Calculated properties

5-layer stack of BN in Ab Ba Cb Bc Cb stacking, stacking order: bottom → top, anions: uppercase; r2SCAN+rVV10 (remark: not checked against measurements); interlayer binding energy per interface: 21.40 meV Å⁻²; Δφ (electrostatic potential in vacuum, above minus below): -125.2 mV; out-of-plane polarization P_2D (positive upward): -1.109 pC/m
5-layer stack of GaSe in AbbA BccB CaaC AbbA BccB stacking, stacking order: bottom → top, anions: uppercase; DFT (LDA) (remark: not checked against measurements; the LDA lacks long-range dispersion); interlayer binding energy per interface: 8.88 meV Å⁻²
a 5-layer stack of MoS2 in AbA BaB AcA CbC BcB stacking, sites lettered from the bottom, anions in capitals; r2SCAN+rVV10 (remark: not checked against measurements); interlayer binding energy per interface: 22.25 meV Å⁻²; Δφ (electrostatic potential in vacuum, above minus below): -113.5 mV; out-of-plane polarization P_2D (positive upward): -1.005 pC/m
5-layer WS2 with AbA BaB AbA BaB AbA stacking, stacking order: bottom → top, anions: uppercase; r2SCAN+rVV10 (remark: not checked against measurements); interlayer binding energy per interface: 22.73 meV Å⁻²; Δφ (electrostatic potential in vacuum, above minus below): 0.0 mV; out-of-plane polarization P_2D (positive upward): 0.000 pC/m
parallel-stacked 6-layer MoSe2 with an AbA BcB AbA BcB AbA BcB sequence, stacking order: bottom → top, anions: uppercase; r2SCAN+rVV10 (remark: not checked against measurements); interlayer binding energy per interface: 21.77 meV Å⁻²
2 QL α-In2Se3 film (octahedral sides in, tetrahedral sides out) sheared from AbBcA BaCcB to AbBcA CbAaC stacking order, biaxial strain of +2%, stacking sequence read from the bottom up, capital letters denote anions; optB86b-vdW (remark: not checked against measurements; sensitive to the choice of valence shells); interlayer binding energy: 20.35 meV Å⁻²; maximum interlayer shear stress: 400 MPa
R-type (parallel) bilayer InSe sliding from the AbbA BccB state to the AbbA CaaC state, stacking order: bottom → top, anions: uppercase; rev-vdW-DF2 (remark: not checked against measurements; sensitive to the choice of valence shells); interlayer binding energy: 15.84 meV Å⁻²; sliding activation barrier Ea: 19.81 meV per unit cell; sliding barrier per area ΔE/A: 1.405 meV Å⁻²; maximum interlayer shear stress: 302 MPa
a 5-layer stack of WSe2 in AbA BcB CaC BcB AbA stacking, sites lettered from the bottom, anions in capitals; r2SCAN+rVV10 (remark: not checked against measurements); interlayer binding energy per interface: 21.88 meV Å⁻²
bilayer of H-MoSTe (S-Mo-Te from the bottom) on WSe2 sliding from AbA BaB to AbA CbC stacking, registry given bottom first, anions in caps, strained to a shared lattice constant a; DFT (LDA) (remark: not checked against measurements; the LDA lacks long-range dispersion); interlayer binding energy Eb (AbA BaB stacking): 13.56 meV Å⁻²
3-layer stack of GaS in AbbA CaaC AbbA stacking, stacking order: bottom → top, anions: uppercase; r2SCAN+rVV10 (remark: not checked against measurements); interlayer binding energy per interface: 15.46 meV Å⁻²; Δφ (electrostatic potential in vacuum, above minus below): 0.0 mV; out-of-plane polarization P_2D (positive upward): 0.000 pC/m
bilayer of α-In2Se3-type Ga2Se3 (fourfold side down) on α-In2Se3-type Ga2Se3 (fourfold side up) sliding from AcBbA BcCaB to AcBbA CaAbC stacking, stacking order: bottom → top, anions: uppercase; optB86b-vdW (remark: not checked against measurements; sensitive to the choice of valence shells); interlayer binding energy: 18.97 meV Å⁻²; maximum interlayer shear stress: 290 MPa